compound, space group, case, functional, Einstein wavenumber ν̃_E in the stiffest direction with the remaining atoms held fixed [cm^-1]
alpha-Al2O3, R-3c, "P on O's site, charge -1, C2 symmetry, atom: the defect's P, with 4 Al as neighbours", HSE06 at r2SCAN's lattice, 638